Computed values

orthorhombic Eu₂BiS₄ [Pnma, No. 62] was studied in DFT-r2SCAN, where its volume equals 24.5 Å3/atom.